With DFT-HSE06, we obtain for Y₂CuPt (Fm3̄m) a formation energy of -0.84 eV per atom. With r2SCAN+SOC, we obtain for ZrTaV₁₀ (C2/m) a formation energy of 0.10 eV per atom. Calculations on HfSn₃S₆Se₂ (R3̄m) with DFT-r2SCAN yield a formation energy of -0.77 eV per atom. Calculations on Hf2Ti2As (P-3m1) with LAK yield a formation energy of -0.16 eV per atom. With DFT (LDA), we obtain for CsK₂Cu₃As₂ (R3̄m) a formation energy of -0.31 eV per atom. With PET-OMat-S (machine-learned potential), we obtain for TiGeAs (I4mm) a formation energy of -0.44 eV per atom. With DFT-r2SCAN, we obtain for Mn₂FeIn (F4̄3m) (remark: not the ground state) a formation energy of 0.16 eV per atom. With optB88-vdW, we obtain for Mg₂Sn₃PbAs₄ (Pm) (remark: doubtful: it includes the strain energy of another functional's geometry) a formation energy of -0.21 eV per atom. Experiment gives In2O3 (Ia-3) a formation enthalpy of -930.9 kJ/mol (298 K). With DFT-PBEsol, we obtain for In₂O₃ (indium sesquioxide) (Pnma) a formation energy of -1.44 eV per atom. With SevenNet-l3i5 (machine-learned potential), we obtain for Li₂AuI (Fm3̄m) a formation energy of -0.59 eV per atom. With DFT (LDA), we obtain for Au₂GeTe₃ (Cmc2₁) (remark: doubtful: it includes the strain energy of another functional's geometry) a formation energy of 0.03 eV per atom. With DFT-r2SCAN, we obtain for Sr₂Sc₂O₅ (C2/m) a formation energy of -3.42 eV per atom. With DFT-HSE06, we obtain for NiBiIn₄ (P4/mmm) a formation energy of -0.06 eV per atom. With DFT-HSE06, we obtain for HfAuCu₄ (F4̄3m) a formation energy of -0.26 eV per atom. With PET-MAD-S 1.6 (machine-learned potential), we obtain for Pd₂Cl₃F₅ (Cm) a formation energy of -0.99 eV per atom. Calculations on Ta2CrMn2Fe (C2/m) with r2SCAN+rVV10 (remark: doubtful: it includes the strain energy of another functional's geometry) yield a formation energy of -0.08 eV per atom. With r2SCAN+D3(BJ), we obtain for BaSrSc2Se6 (Cm) (remark: doubtful: it includes the strain energy of another functional's geometry) a formation energy of -1.86 eV per atom. With DFT (LDA), we obtain for Mo₂CP (P6₃/mmc) a formation energy of -0.29 eV per atom. With PET-OMAD-S (machine-learned potential), we obtain for Sr2Pb (Fm-3m) a formation energy of -0.52 eV per atom. With DFT-r2SCAN, we obtain for ordered Si₀.₅Ge₀.₅O₂ (P1) a formation energy of -2.38 eV per atom. With DFT-HSE06, we obtain for PtTe (R3m) a formation energy of -0.39 eV per atom. Calculations on Mg2Rh6C (Fm-3m) with SCAN yield a formation energy of -0.32 eV per atom. Calculations on BaPtSb₂ (P2/m) with DFT-PBEsol yield a formation energy of -0.79 eV per atom. With DFT-PBEsol, we obtain for AgCuAl₄ (P4/mmm) a formation energy of -0.11 eV per atom.